Cs₂CuAlBr₆ (space group No. 123) by PET-OMAD-S (machine-learned potential) → E_form -1.28 eV atom⁻¹
rock-salt TaC (space group Fm-3m) by DFT-PBE → average DOS within approximately ±0.2 eV of the Fermi level 0.314 states/eV per atom, avg. Fermi velocity v_F 9.620 10⁵ m/s
Sn₅Ge₇ (space group No. 143) by DFT-PBE → E_form 0.06 eV atom⁻¹
InAlAsP (space group Pm) by DFT-PBE → average P-site bond length (4 nearest neighbors) 2.500 Å